Calculated properties

Q: What does r²SCAN give for rubidium chlorate in R3m?
A: The bulk modulus B is 20 GPa.

Task: estimate the r²SCAN result for LiUO$_2$(BO$_3$) in P2$_1$/c.
Answer: bulk modulus B 68 GPa

Task: estimate the r²SCAN result for Mn2B3 in Cmcm.
Answer: bulk modulus B 171 GPa

Task: estimate the r²SCAN result for TaCrMn in Imma.
Answer: bulk modulus B 188 GPa